First-principles data

DFT-HSE06 predicts that FePt₂Ni₈(100) surface (C2/m) (thickness t = 18.5 Å) (remark: doubtful: the cells may be in different spin or electronic states, so their differences needn't come from the stated change) has a magnetization M of 1.0 μB/atom. TM predicts that L10 CoNi(110) surface (thickness t = 5.1 Å) has a magnetization M of 1.3 μB/atom. DFT-r2SCAN predicts that Mn₂Fe₂PdNi₃(110) surface (P4/mmm) (thickness t = 3.7 Å) has a magnetization M of 2.2 μB/atom. DFT-HSE06 gives Li₃UO₄(100) surface (I4/mmm) (thickness t = 6.7 Å) a magnetization M of 0.1 μB/atom.